Calculated properties

Q: What does r2SCAN meta-GGA give for LaRuBiO6 (space group P312)?
A: The minimum optical phonon frequency ω_min at the Γ point (imaginary modes negative) is 76.60 cm^-1.

Task: estimate the HSE06 hybrid DFT result for LaAu2Cu2 (space group I4/mmm).
Answer: minimum optical phonon frequency ω_min at the Γ point (imaginary modes negative) 47.48 cm^-1

Task: estimate the PET-OMat-S+D3(BJ) (machine-learned potential) result for Sc3InN4 (space group Pmmm) (-1.2% biaxial strain in the (010) plane).
Answer: minimum optical phonon frequency ω_min at the Γ point (imaginary modes negative) 142.2 cm^-1

Task: estimate the r2SCAN+D3(BJ) result for LuScTe2BrCl (space group Pmm2) (-3% isotropic strain within the (001) plane).
Answer: minimum optical phonon frequency ω_min at the Γ point (imaginary modes negative) 44.73 cm^-1

Task: estimate the HSE06 hybrid DFT result for Ga2AlAs3 (space group P3m1).
Answer: minimum optical phonon frequency ω_min at the Γ point (imaginary modes negative) 40.75 cm^-1

Task: estimate the PET-OMat-S (machine-learned potential) result for WMoNiAl (space group F-43m) (same cell size and shape as TaMoNiAl).
Answer: minimum optical phonon frequency ω_min at the Γ point (imaginary modes negative) 131.6 cm^-1

Q: What does SevenNet-0 (machine-learned potential) give for Fe5Al4Si (space group P4/mmm)?
A: The minimum optical phonon frequency ω_min at the Γ point (imaginary modes negative) is 65.87 cm^-1.

Q: What does SevenNet-l3i5 (machine-learned potential) give for Mg3Ru2Ag (space group P4/mmm)?
A: The minimum optical phonon frequency ω_min at the Γ point (imaginary modes negative) is 73.00 cm^-1.